DFT results

## a-HfAl2O5, reaction Hf-O + NH3 → Hf-NH2 + H-O of one molecule with one Hf-O bond, at one 3.89 Å bond picked for a low transition state, with the attacked Hf bonded to 6 O, and the leaving O to 1 Al and 2 Hf at angles of 64°, 67° and 134° to the bond, before the molecule comes
r²SCAN+rVV10 results
remark: a learned potential made the glass
Bader charge on the attacked Hf atom: 2.59 e
Bader charge on the leaving O atom: -1.45 e

## a-Hf2Si2O5N2, reaction Hf-N + H2 → Hf-H + H-N of one molecule with one Hf-N bond, one representative bond, no molecule present yet, d(Hf–N) = 2.46 Å, attacked Hf bound to 5 O + 3 N, leaving N to 1 Si + 3 Hf, angles to the bond at N = 94°, 94°, 127°
r²SCAN+rVV10 results
remark: a learned potential made the glass
Bader charge on the attacked Hf atom: 2.54 e
Bader charge on the leaving N atom: -1.91 e

## amorphous HfSiO4, reaction Hf-O + CH3OH → Hf-OCH3 + H-O of one molecule with one Hf-O bond, at one 2.02 Å bond picked as typical, with the attacked Hf bonded to 6 O, and the leaving O to 3 Hf at angles of 113° and 147° to the bond, before the molecule comes
r²SCAN+rVV10 results
remark: a learned potential made the glass
Bader charge on the attacked Hf atom: 2.65 e
Bader charge on the leaving O atom: -1.32 e